calcium rhodium fluoride CaRhF6 (R-3, rhombohedral) by PBEsol+U -> electronic permittivity 2.62, ionic permittivity 2.98, refractive index 1.62, birefringence 0.031, reflectance below the gap 0.056, electronic polarisability 10.1 Å³ per formula unit
ruthenium oxide RuO2 (P21/c, monoclinic) by PBEsol+U -> electronic permittivity 24.3, ionic permittivity 7.66, refractive index 4.93, birefringence 0.863, reflectance below the gap 0.439, electronic polarisability 6.45 Å³ per formula unit
F7LaSi (P21/m, monoclinic) by hybrid DFT (HSE06) -> electronic permittivity 2.11, refractive index 1.45, birefringence 0.015, reflectance below the gap 0.034, electronic polarisability 7.80 Å³ per formula unit
magnesium chromium fluoride Mg2CrF6 (P42/mnm, tetragonal) by hybrid DFT (HSE06) -> electronic permittivity 2.08, refractive index 1.44, birefringence 0.014, reflectance below the gap 0.033, electronic polarisability 6.50 Å³ per formula unit
RhSnS (P21/c) by DFT (r2SCAN) -> electronic permittivity 23.0, ionic permittivity 10.9, refractive index 4.79, birefringence 0.292, reflectance below the gap 0.429, electronic polarisability 11.8 Å³ per formula unit
P2S8Sr3 (R-3c, rhombohedral) by r2SCAN and r2SCAN+rVV10 -> electronic permittivity 4.01, ionic permittivity 4.00, refractive index 2.00, birefringence 0.014, reflectance below the gap 0.111, electronic polarisability 40.2 Å³ per formula unit
NbO12P3Ti (R3c, rhombohedral) by hybrid DFT (HSE06) -> electronic permittivity 3.24, refractive index 1.80, birefringence 0.042, reflectance below the gap 0.082, electronic polarisability 24.1 Å³ per formula unit
CaYAl3O7 (P21) by DFT (r2SCAN) -> electronic permittivity 3.07, ionic permittivity 9.40, refractive index 1.75, birefringence 0.011, reflectance below the gap 0.075, electronic polarisability 14.5 Å³ per formula unit
AsCuGa2Te2 (I-4m2, tetragonal) by r2SCAN and r2SCAN+rVV10 -> electronic permittivity 12.4, ionic permittivity 1.79, refractive index 3.52, birefringence 0.105, reflectance below the gap 0.310, electronic polarisability 28.8 Å³ per formula unit
AgF4LiO4V2 (P2/c, monoclinic) by DFT (r2SCAN) -> electronic permittivity 4.40, ionic permittivity 7.56, refractive index 2.10, birefringence 0.387, reflectance below the gap 0.126, electronic polarisability 17.4 Å³ per formula unit
C20H10CoN12 (P-1, triclinic) by hybrid DFT (HSE06) -> electronic permittivity 2.89, refractive index 1.70, birefringence 0.254, reflectance below the gap 0.067, electronic polarisability 45.4 Å³ per formula unit
Li2ZnGe (F-43m) by hybrid DFT (HSE06) -> electronic permittivity 20.3, refractive index 4.51, birefringence 0.000, reflectance below the gap 0.406, electronic polarisability 11.7 Å³ per formula unit
iron titanium oxide FeTiO3 (Cc, monoclinic) by r2SCAN+U and HSE06 -> electronic permittivity 5.59, ionic permittivity 19.4, refractive index 2.36, birefringence 0.194, reflectance below the gap 0.164, electronic polarisability 7.60 Å³ per formula unit; vs measured: FeTiO3 (ilmenite, R-3): refractive index 2.7 (at 589 nm, in the basal plane)
CuTaO3F (P-1) by hybrid DFT (HSE06) -> electronic permittivity 3.70, refractive index 1.92, birefringence 0.204, reflectance below the gap 0.100, electronic polarisability 8.47 Å³ per formula unit
B2Ba2S6Sr (C2/m, monoclinic) by r2SCAN and r2SCAN+rVV10 -> electronic permittivity 4.45, ionic permittivity 7.53, refractive index 2.11, birefringence 0.268, reflectance below the gap 0.127, electronic polarisability 34.9 Å³ per formula unit
Mg2MoO4(SeO3) (P21) by hybrid DFT (HSE06) -> electronic permittivity 2.97, refractive index 1.72, birefringence 0.015, reflectance below the gap 0.071, electronic polarisability 14.4 Å³ per formula unit
magnesium zinc iron oxide Mg14ZnFeO16 (Pmmm, orthorhombic) by hybrid DFT (HSE06) -> electronic permittivity 3.17, refractive index 1.78, birefringence 0.014, reflectance below the gap 0.079, electronic polarisability 30.1 Å³ per formula unit
sodium niobium oxide NaNb3O8 (Ibam, orthorhombic) by hybrid DFT (HSE06) -> electronic permittivity 5.23, refractive index 2.29, birefringence 0.027, reflectance below the gap 0.153, electronic polarisability 18.7 Å³ per formula unit
SrCuO2(O2) (P-1) by r2SCAN and HSE06 -> electronic permittivity 4.30, ionic permittivity 4.23, refractive index 2.07, birefringence 0.611, reflectance below the gap 0.122, electronic polarisability 9.93 Å³ per formula unit
BaNd2CuO5 (P4/mbm) by r2SCAN and HSE06 -> electronic permittivity 4.44, ionic permittivity 16.2, refractive index 2.11, birefringence 0.024, reflectance below the gap 0.127, electronic polarisability 16.8 Å³ per formula unit
BaSSe2 (P-421m, tetragonal) by hybrid DFT (HSE06) -> electronic permittivity 6.04, refractive index 2.46, birefringence 0.177, reflectance below the gap 0.178, electronic polarisability 16.4 Å³ per formula unit
SrVTeO6 (P-31c) by hybrid DFT (HSE06) -> electronic permittivity 3.66, refractive index 1.91, birefringence 0.292, reflectance below the gap 0.098, electronic polarisability 13.9 Å³ per formula unit
CuScOTe (P4/nmm) by DFT (r2SCAN) -> electronic permittivity 10.6, ionic permittivity 21.1, refractive index 3.25, birefringence 0.187, reflectance below the gap 0.280, electronic polarisability 12.2 Å³ per formula unit
B3KO9Sr4 (Ama2, orthorhombic) by hybrid DFT (HSE06) -> electronic permittivity 2.85, refractive index 1.69, birefringence 0.036, reflectance below the gap 0.065, electronic polarisability 20.7 Å³ per formula unit
inverse spinel Mg2O4Ti (Imma, orthorhombic) by hybrid DFT (HSE06) -> electronic permittivity 3.63, refractive index 1.91, birefringence 0.223, reflectance below the gap 0.097, electronic polarisability 8.36 Å³ per formula unit; vs measured: Mg2O4Ti (cubic, Fd-3m): refractive index 1.959 (at 589 nm)
iron chloride FeCl3 (P312, trigonal) by hybrid DFT (HSE06) -> electronic permittivity 4.03, refractive index 2.01, birefringence 0.284, reflectance below the gap 0.112, electronic polarisability 11.1 Å³ per formula unit
Ba3N6Si2Sr2 (C2/c, monoclinic) by hybrid DFT (HSE06) -> electronic permittivity 5.03, refractive index 2.24, birefringence 0.031, reflectance below the gap 0.147, electronic polarisability 32.4 Å³ per formula unit
cobalt manganese scandium oxide CoMnSc2O6 (P21/c, monoclinic) by hybrid DFT (HSE06) -> electronic permittivity 5.61, refractive index 2.37, birefringence 0.097, reflectance below the gap 0.165, electronic polarisability 14.5 Å³ per formula unit
holmium silver selenide HoAgSe2 (P212121, orthorhombic) by hybrid DFT (HSE06) -> electronic permittivity 7.25, refractive index 2.69, birefringence 0.114, reflectance below the gap 0.210, electronic polarisability 15.8 Å³ per formula unit
sodium bismuth fluoride NaBiF6 (R-3, rhombohedral) by DFT (r2SCAN) -> electronic permittivity 2.08, ionic permittivity 2.13, refractive index 1.44, birefringence 0.010, reflectance below the gap 0.033, electronic polarisability 7.90 Å³ per formula unit
rock-salt BaSe (Fm-3m) by r2SCAN and r2SCAN+rVV10 -> electronic permittivity 4.79, ionic permittivity 7.07, refractive index 2.19, birefringence 0.000, reflectance below the gap 0.139, electronic polarisability 9.62 Å³ per formula unit; vs measured: electronic permittivity 4.97 (rock-salt), refractive index 2.268 (cubic, at 589 nm, 298 K)
strontium iron nitride Sr2FeN2 (P-1, triclinic) by hybrid DFT (HSE06) -> electronic permittivity 5.93, refractive index 2.43, birefringence 0.152, reflectance below the gap 0.174, electronic polarisability 13.7 Å³ per formula unit